At the PBEsol on HSE06 geometries level, Sn on P's site in zinc-blende GaP in F-43m (charge +1, spin 1, about C3v symmetry, nucleus: P with 4 Ga at 2.34 to 2.36 Å, 3.9 Å from the atom with the most spin, mean of 3 alike) (remark: the ground state is unsure; the isotropic part lacks core polarization; in a test radical the isotropic part was over 25% off the all-electron value) shows an A_iso(³¹P) of 3.75 MHz and a ³¹P anisotropic hyperfine coupling constant b (A∥ = a + 2b) of 3.63 MHz.